Calculated properties

## a single Fe adatom at a close-packed step of Au(100)
transition-state theory on r2SCAN+rVV10 results
remark: this method missed its lab check on barriers
step-down hop rate per path at 25 °C: 3.6e-07 s⁻¹
step-down hop rate per path at 100 °C: 0.0025 s⁻¹
step-down hop rate per path at 250 °C: 62 s⁻¹
step-down hop rate per path at 400 °C: 17000 s⁻¹

## lone Al adatom at a square-microfaceted A step on Os(0001)
transition-state theory on r2SCAN+rVV10 results
remark: this method missed its lab check on barriers; only a scale, as the barrier is under 3 kT
step-down hop rate per path at 400 °C: 3e+11 s⁻¹

## a single Sb adatom at an A step (with a square microfacet) of Ir(111)
transition-state theory on r2SCAN+rVV10 results
remark: this method missed its lab check on barriers
step-down hop rate per path at 25 °C: 2.1e+08 s⁻¹
step-down hop rate per path at 100 °C: 1.3e+09 s⁻¹
step-down hop rate per path at 250 °C: 1.1e+10 s⁻¹
step-down hop rate per path at 400 °C: 3.4e+10 s⁻¹

## isolated Sn adatom at a close-packed step edge of Pt(100)
transition-state theory on r2SCAN+rVV10 results
remark: this method missed its lab check on barriers; the program warned about an electronic state
step-down hop rate per path at 25 °C: 0.00015 s⁻¹
step-down hop rate per path at 100 °C: 0.27 s⁻¹
step-down hop rate per path at 250 °C: 1400 s⁻¹
step-down hop rate per path at 400 °C: 160000 s⁻¹

## a single Ir adatom at an A step (with a square microfacet) of Re(0001)
transition-state theory on PBEsol with r2SCAN+rVV10's prefactor results
remark: the same calculation in r2SCAN+rVV10 missed its lab check on barriers
step-down hop rate per path at 25 °C: 4.6e-06 s⁻¹
step-down hop rate per path at 100 °C: 0.017 s⁻¹
step-down hop rate per path at 250 °C: 200 s⁻¹
step-down hop rate per path at 400 °C: 37000 s⁻¹

## lone Bi adatom at a square-microfaceted A step on Ag(111)
transition-state theory on PBEsol with r2SCAN+rVV10's prefactor results
remark: the same calculation in r2SCAN+rVV10 missed its lab check on barriers
step-down hop rate per path at 25 °C: 17 s⁻¹
step-down hop rate per path at 100 °C: 2500 s⁻¹
step-down hop rate per path at 250 °C: 750000 s⁻¹
step-down hop rate per path at 400 °C: 1.8e+07 s⁻¹